Simulation summary

## WOCl4 adsorbed on β-Si3N4(0001) with 6.0 NH2 and 6.0 NH per nm², coverage 0.67 per nm², intact
r²SCAN+rVV10 results
remark: the gap nearly closes, so it's sensitive to the cell and method
shortest bond from adsorbate W to surface N: 2.22 Å
shortest N-H···O hydrogen bond length, from surface H to acceptor O: 2.05 Å
largest change in W–Cl bond distance upon adsorption: 0.174 Å
largest change in W–O bond distance upon adsorption: 0.028 Å